Calculated properties

[harmonic transition-state theory on RPBE//rev-vdW-DF2] reaction NiCp(NO)* → Ni(cyclo[CCHCHCHCH])(NO)* + H* on Si-terminated NiSi2(111) precovered with 5.2 I per nm², surface cell area 1.15 nm² (remark: an adsorbed state may be short-lived; may be too fast, as any rise to the separated fragments isn't counted; the reactant is unbound in this method, so this means little): 200 °C forward rate constant, log10(k/s⁻¹) = 2.7, 300 °C forward rate constant, log10(k/s⁻¹) = 4.7, 400 °C forward rate constant, log10(k/s⁻¹) = 6.1
[harmonic transition-state theory on r²SCAN+rVV10//rev-vdW-DF2] reaction Ir(EtCp)(chd)* → Ir(cyclo[CH2CHCHCHCHCH])(EtCp)* + H* on Ir(211) precovered with 7.7 CO per nm², 1.82 nm² cell, chd: 1,3-cyclohexadiene (remark: the same calculation in rev-vdW-DF2 missed its lab check on clean surfaces' barriers; an adsorbate's ring lies on the surface, and has nearly left its metal; may be too fast, as any rise to the separated fragments isn't counted): 200 °C forward rate constant, log10(k/s⁻¹) = 9.2, 300 °C forward rate constant, log10(k/s⁻¹) = 9.9, 400 °C forward rate constant, log10(k/s⁻¹) = 10.3
[harmonic transition-state theory on rev-vdW-DF2] reaction AlH(Cp)* → AlH* + (Cp)* on Al/Ru-terminated RuAl(110) (remark: this method missed its lab check on barriers; an adsorbate's ring lies on the surface, and has nearly left its metal): 200 °C forward rate constant, log10(k/s⁻¹) = 9.2, 300 °C forward rate constant, log10(k/s⁻¹) = 10.1, 400 °C forward rate constant, log10(k/s⁻¹) = 10.7
[harmonic transition-state theory on rev-vdW-DF2] bond cleavage in CH3OH* yielding CH3O* and H* on the (110) facet of Mo after preadsorption of 2.3 C5H4Et per nm², surface cell area 1.75 nm² (remark: this method missed its lab check on clean surfaces' barriers): 200 °C forward rate constant, log10(k/s⁻¹) = 9.7, 300 °C forward rate constant, log10(k/s⁻¹) = 10.2, 400 °C forward rate constant, log10(k/s⁻¹) = 10.4, log10 of the reverse rate constant in s⁻¹ at 300 °C, per site at unit coverages = -1.9, log10 of the unblocked reaction probability per gas-surface encounter at 300 °C (no blocking by the layer) = -1.8
[harmonic transition-state theory on optB88-vdW//rev-vdW-DF2] elementary step N(CH3)2* → CH3NCH2* + H* on the Al termination of Al3Ta(110) at 8.6 nm⁻² O precoverage, surface cell area 1.4 nm² (remark: the same calculation in rev-vdW-DF2 missed its lab check on clean surfaces' barriers; the surface itself rearranges; the layer rearranges into a lower form than its reference; the layer has a lower arrangement that the search missed; counts from the reactant's rearranged layer; the search may have missed a lower arrangement of the layer): 200 °C forward rate constant, log10(k/s⁻¹) = -2.2, 300 °C forward rate constant, log10(k/s⁻¹) = 0.7, 400 °C forward rate constant, log10(k/s⁻¹) = 2.6
[harmonic transition-state theory on RPBE//rev-vdW-DF2] reaction SiH4* + Cl* → SiH3* + HCl* on Si-terminated MnP-type RhSi(011) (axes b < a < c) precovered with 8.8 Cl per nm², surface cell area 1.58 nm² (remark: DFT didn't follow the whole path): log10(kf/s⁻¹) at 200 °C, per site at unit coverages = -5.3, log10(kf/s⁻¹) at 300 °C, per site at unit coverages = -2.5, log10(kf/s⁻¹) at 400 °C, per site at unit coverages = -0.6, log10 of the reverse rate constant in s⁻¹ at 300 °C, per site at unit coverages = 1.1
[harmonic transition-state theory on RPBE//rev-vdW-DF2] the reaction RhCl(PF3)2* → Rh(PF3)2* + Cl* on Rh(111) precovered with 5.1 O per nm², 1.57 nm² cell (remark: the barrier may be too high, as the path starts above the reactants' lowest state; may be too fast, as any rise to the separated fragments isn't counted): 200 °C forward rate constant, log10(k/s⁻¹) = 9.3, 300 °C forward rate constant, log10(k/s⁻¹) = 9.9, 400 °C forward rate constant, log10(k/s⁻¹) = 10.3, log10 of the unblocked reaction probability per gas-surface encounter at 300 °C (no blocking by the layer) = -2.0
[harmonic transition-state theory on rev-vdW-DF2] dissociation step *CH3N(CH)CHCH → *CH3NCH + *C2H2 on the (110) facet of CoSi2 terminated by both Co and Si (remark: this method missed its lab check on barriers): 200 °C forward rate constant, log10(k/s⁻¹) = 3.7, 300 °C forward rate constant, log10(k/s⁻¹) = 5.2, 400 °C forward rate constant, log10(k/s⁻¹) = 6.3, log10 of the reverse rate constant in s⁻¹ at 300 °C, per site at unit coverages = 1.1
[harmonic transition-state theory on RPBE//rev-vdW-DF2] dissociation of adsorbed CH3N(CH)CH2 into adsorbed CH3NCH2 and CH on the Al-terminated NiAl(100) surface: 200 °C forward rate constant, log10(k/s⁻¹) = 3.5, 300 °C forward rate constant, log10(k/s⁻¹) = 5.4, 400 °C forward rate constant, log10(k/s⁻¹) = 6.7, log10 of the reverse rate constant in s⁻¹ at 300 °C, per site at unit coverages = -2.0
[harmonic transition-state theory on r²SCAN+rVV10//rev-vdW-DF2] Si2H6* → SiH3SiH2* + H* on TaSi2(10-12), Si-terminated, 7.9 CH3O nm⁻² precoverage, surface cell area 1.53 nm² (remark: the same calculation in rev-vdW-DF2 missed its lab check on clean surfaces' barriers; the surface itself rearranges; the layer rearranges into a lower form than its reference; an adsorbed state may be short-lived; it may split as it lands; the layer has a lower arrangement that the search missed; counts from the reactant's rearranged layer; the top may be too high, as its layer is in a higher form than the reactant's; the search may have missed a lower arrangement of the layer; may include a further rebuilding of the surface; the barrier may be far too high, as the top wasn't joined to the reactant; no saddle, as the path falls straight to the products): 200 °C forward rate constant, log10(k/s⁻¹) = 4.6, 300 °C forward rate constant, log10(k/s⁻¹) = 5.5, 400 °C forward rate constant, log10(k/s⁻¹) = 6.2
[harmonic transition-state theory on RPBE//rev-vdW-DF2] reaction Mo((CH3)3CN)(N(CH3)2)2* → Mo(N(CH3)2)2* + (CH3)3CN* on Mo/Si-terminated tetragonal MoSi2(110): 200 °C forward rate constant, log10(k/s⁻¹) = 1.2, 300 °C forward rate constant, log10(k/s⁻¹) = 3.3, 400 °C forward rate constant, log10(k/s⁻¹) = 4.8, log10 of the reverse rate constant in s⁻¹ at 300 °C, per site at unit coverages = -2.4
[harmonic transition-state theory on rev-vdW-DF2] the reaction Hf(NH3)F* → Hf(NH2)F* + H* on Hf/N-terminated HfN(100) (remark: this method missed its lab check on barriers; the barrier may be too low, as DFT didn't follow the whole path): 200 °C forward rate constant, log10(k/s⁻¹) = 11.7, 300 °C forward rate constant, log10(k/s⁻¹) = 11.9, 400 °C forward rate constant, log10(k/s⁻¹) = 11.9, log10 of the reverse rate constant in s⁻¹ at 300 °C, per site at unit coverages = -4.0
[harmonic transition-state theory on r²SCAN+rVV10//rev-vdW-DF2] the reaction CH3OH* → CH3* + OH* on Si-terminated ZrSi2(021) (axes c < a < b) (remark: the same calculation in rev-vdW-DF2 missed its lab check on barriers; a lower path, on which other bonds change too, may exist): 200 °C forward rate constant, log10(k/s⁻¹) = 0.0, 300 °C forward rate constant, log10(k/s⁻¹) = 2.4, 400 °C forward rate constant, log10(k/s⁻¹) = 4.1, log10 of the reverse rate constant in s⁻¹ at 300 °C, per site at unit coverages = -19.6, log10 γ at 300 °C, γ = reaction probability per gas-surface collision = -7.1
[harmonic transition-state theory on r²SCAN+rVV10//rev-vdW-DF2] *Al(CH2CHCH2)I2 → *Al(CH2CHCH2)I + *I on Ni2Al3(10-11) (Al-terminated) (remark: the same calculation in rev-vdW-DF2 missed its lab check on barriers): 200 °C forward rate constant, log10(k/s⁻¹) = 8.5, 300 °C forward rate constant, log10(k/s⁻¹) = 9.4, 400 °C forward rate constant, log10(k/s⁻¹) = 10.1, log10 of the reverse rate constant in s⁻¹ at 300 °C, per site at unit coverages = 4.9, log10 γ at 300 °C, γ = reaction probability per gas-surface collision = 0.0
[harmonic transition-state theory on RPBE//rev-vdW-DF2] Langmuir–Hinshelwood step WCl6* + Si* → WCl5* + SiCl* on Si-precovered (14.5 Si per nm²), Si-terminated tetragonal WSi2(112), surface cell area 1.24 nm² (remark: the layer rearranges into a lower form than its reference; an adsorbed state may be short-lived; the surface itself rearranges; the search may have missed a lower arrangement of the layer): log10(kf/s⁻¹) at 200 °C, per site at unit coverages = 1.2, log10(kf/s⁻¹) at 300 °C, per site at unit coverages = 3.3, log10(kf/s⁻¹) at 400 °C, per site at unit coverages = 4.7
[harmonic transition-state theory on r²SCAN+rVV10//rev-vdW-DF2] *AlH(CH3)2 decomposition to *AlH(CH3) + *CH3 over the Al-terminated (110) facet of Al3Ti already covered by 15.0 F adatoms per nm², surface cell area 1.4 nm² (remark: the same calculation in rev-vdW-DF2 missed its lab check on clean surfaces' barriers; the surface itself rearranges; an adsorbed state may be short-lived; the layer has a lower arrangement that the search missed; the barrier may be too high, as the path starts above the reactants' lowest state; the saddle has no imaginary mode on a rigid slab; the layer rearranges into a higher form than its reference, and a lower one may exist; may include a further rebuilding of the surface; the saddle is mainly another motion than the bond's breaking): 200 °C forward rate constant, log10(k/s⁻¹) = -4.9, 300 °C forward rate constant, log10(k/s⁻¹) = -2.0, 400 °C forward rate constant, log10(k/s⁻¹) = 0.2